Compound  System  Theory  Remark  Result
dissociation of adsorbed CHC to adsorbed CH and C on the Ru(0001) surface with atomic nitrogen preadsorbed at a coverage of 3.9 nm⁻²  periodic surface cell of 1.02 square nanometres  harmonic transition-state theory on optB88-vdW//rev-vdW-DF2  the same calculation in rev-vdW-DF2 missed its lab check on clean surfaces' barriers; the layer rearranges into a higher form than its reference, and a lower one may exist; the search may have missed a lower arrangement of the layer  log10 k_fwd (s⁻¹) at 200 °C 0.4; log10 k_fwd (s⁻¹) at 300 °C 2.6; log10 k_fwd (s⁻¹) at 400 °C 4.1; log10 of the site-normalized backward rate constant in s⁻¹ at unit coverages, 300 °C 5.3
methylated amorphous SiO2 with 2.8 Si-CH3/nm² and 1.4 OH/nm² (model of SiOCH)  reaction O-H* + SiPh(OMe)3 → O-SiPh(OMe)2* + MeOH (SiPh(OMe)3 = trimethoxy(phenyl)silane), in-plane cell area 1.45 nm², pressure of the gas 10 Pa  transition-state theory on ωB97M-V//r2SCAN+rVV10  r2SCAN+rVV10 missed its lab check on sticking probabilities; one patch of a glass that a learned potential made; the slab may have a lower form  activation energy for reaction out of the adsorbed state from the Arrhenius equation at 250 °C 1.31 eV; log10 of the forward rate constant from the adsorbed state (s⁻¹) at 250 °C -1.3; log10 of the back-reaction rate constant in s⁻¹ at 250 °C -1.4; base-10 logarithm of the reactive sticking coefficient, 250 °C -10.3
the aqueous cleavage of the Si-O bond of Si(CH3)(OH)2-OH (a cluster model of a low-k organosilicate) by H3PO4  3 further explicit waters, etchant at 1 mol/L, associative path  ωB97M-V/SMD//B3LYP-D4  this method missed its lab check  gas-phase electronic contribution to ΔG‡ at 25 °C -95.7 kJ mol⁻¹; continuum solvation component of the Gibbs free energy barrier at 25 °C 104.4 kJ mol⁻¹; vibrational zero-point term in the activation Gibbs energy at T = 25 °C 8.9 kJ mol⁻¹; thermal enthalpy part of the Gibbs energy barrier at 25 °C -4.6 kJ mol⁻¹; −TΔ‡S (25 °C) 62.0 kJ mol⁻¹
gas-phase dissociative ionization e⁻ + InMe2(CH2tBu) → InMe(CH2tBu)⁺ + CH3 + 2 e⁻  -  r2SCAN-D4//ωB97X-D3(BJ)  not checked against measurements  thermodynamic threshold (T = 0 K) 7.99 eV
non-defect In-O bond near the interface of a-InGaZnO4 covered by a-Al2O3  3.3 Å into the amorphous InGaZnO4 from interface 2, total charge 0, reaction: In-O + H2O → In-OH + H-O  r²SCAN  one path at one site in one model; may include a change elsewhere in the stack; the products have a lower arrangement; not checked against measurements  FS energy referenced to the separated reactants, neutral site and gas-phase H2O 0.14 eV
amorphous Al2O3 with 7.2 OH per nm²  reaction O-[C4H12NSi]* + MoCp2H2 → O-MoH(C5H5)2* + [C4H12NSi]H (MoCp2H2 = bis(cyclopentadienyl)dihydridomolybdenum) at a full inhibitor layer of bis(dimethylamino)dimethylsilane (bound by SiMe2(NMe2)2 + H* → SiC4H12N* + C2H7N; 1.8 per nm²), 1.11 nm² cell, gas at 10 Pa  transition-state theory on HSE06-D3(BJ)//r2SCAN+rVV10  not checked against measurements; from a constrained structure, not a true saddle; one patch of a glass that a learned potential made; the slab has a lower form; the true top may be higher; with estimated vibrations  log10 of the forward rate constant from the adsorbed state (s⁻¹) at 250 °C -15.7
the aqueous cleavage of the Si-Si bond of Si(OSiH3)3-SiH3 (a cluster model of silicon under its native oxide) by HF  3 further explicit waters, etchant at 1 mol/L, associative path  r2SCAN-D4/SMD//B3LYP-D4  this method missed its lab check; the change with temperature is unreliable  decadic logarithm of the Eyring–Polanyi rate per bond in s⁻¹ at 80 °C with etchant at 1 mol dm⁻³ -3.5
gaseous CF2I  name: difluoroiodomethyl radical  CCSD(T)//ωB97X-D3(BJ)  not checked against measurements  IE_v 9.10 eV; VEA 0.96 eV; EA_adiab 2.49 eV; vertical photodetachment energy of the anion 3.26 eV